With DFT (PBE), we obtain for Ni₆GeSi in P4/mmm (-3% biaxial strain in (001), no Poisson relaxation) (remark: doubtful) a density of states within about 0.2 eV of the Fermi energy of 0.453 states/eV per atom.
Calculations on a sheet of MoS₂ (uniaxial strain of +1.6% in the sheet plane, transverse to the shortest primitive vector) with DFT (PBEsol) yield an energy relative to the unstrained structure of 2.774 meV atom⁻¹ and a uniaxial membrane stress (negative in compression) of 2.048 N/m.
When BN (cubic, F-43m) is measured, the shear modulus is 409 GPa (isotropic average). When BN (hexagonal, P63/mmc) is measured, the Young's modulus is 85.22 GPa (ceramic, 297 K, hot-pressed, 97% BN, parallel to molding pressure). With DFT (PBEsol), we obtain for w-BN in P6₃mc a G_Hill of 389.8 GPa, a polycrystalline Young's modulus (Hill) of 875.9 GPa, a stiffness matrix element C11 of 953.2 GPa, a stiffness matrix element C12 of 141.4 GPa and a stiffness matrix element C13 of 62.24 GPa.
Calculations on La₂Cl₃I₃ in Amm2 (-1.5% [100] uniaxial strain) with HSEsol yield a theoretical band gap of 2.67 eV.
Calculations on a sheet of ZnSnSSe (uniaxial strain of -1% in the sheet plane, transverse to the shortest primitive vector) with HSE06 hybrid DFT (remark: doubtful) yield an electron affinity of 4.48 eV.
With DFT (PBE), we obtain for MoTaSe₂Te₂ in P3m1 a density of states within about 0.2 eV of the Fermi energy of 0.500 states/eV per atom.
Calculations on TiHfTe₄ in P3̄m1 with PBE+D3(BJ) yield a density of states within about 0.2 eV of the Fermi energy of 0.393 states/eV per atom, a G_Hill of 26.03 GPa, a polycrystalline Young's modulus (Hill) of 62.88 GPa, a stiffness matrix element C11 of 80.54 GPa, a stiffness matrix element C12 of 16.84 GPa and a stiffness matrix element C13 of 17.79 GPa.
With PBE+D3(BJ), we obtain for CdSbSe3 in C2/m a density ρ of 5.787 g/cm³, an average distance from each atom to its closest neighbor of 2.570 angstrom, a unit-cell parameter a of 6.750 angstrom, a b of 11.71 angstrom, a c-axis length of 7.208 angstrom and a conventional-cell β of 108.3 °.
With DFT (PBEsol), we obtain for a sheet of AlGaMnS₄ (uniaxial strain of +1.5% in the sheet plane, transverse to the shortest primitive vector) (remark: doubtful) a work function Φ of 3.73 eV.
With DFT (PBEsol), we obtain for AlMnLa₂O₆ in P4/mmm (remark: doubtful) a magnetic moment per atom of 0.35 μB per atom.
Calculations on Fe₂KAs₂ in I4/mmm with DFT-LDA yield a magnetic moment per atom of 0.27 μB per atom.
As measured, unstrained SiO2 (phase not stated) has a band gap of 9.0 eV (indirect). Calculations on orthorhombic tridymite (SiO₂) in C222₁ ((001) plane strained biaxially by +1.5%) with HSE06@PBE yield a theoretical band gap of 7.36 eV.
In experiments on unstrained ZnTe (cubic, F-43m), the band gap is 2.25 eV (300 K). Calculations on ZnTe ((001) plane strained biaxially by +2%) with HSE06@PBE yield a theoretical minimum direct band gap of 2.028 eV.
With DFT-LDA, we obtain for B2Te5 in I4/m a stiffness matrix element C13 of 13.55 GPa, a stiffness matrix element C33 of 123.8 GPa, a stiffness matrix element C44 of 23.08 GPa, a Poisson's ratio from the Hill-averaged bulk and shear moduli of 0.165, a longitudinal acoustic velocity (polycrystalline average) of 3.305 km s⁻¹ and a transverse acoustic velocity vT in polycrystalline form of 2.094 km s⁻¹.
Calculations on Al₃BiO₆ in R3 with DFT-LDA yield a mean atomic volume of 9.8 Å3/atom.
With DFT (PBE), we obtain for Al₂In₅PAs₆ in Imm2 a harmonic mean of the directional hole effective masses of 0.070 m_e.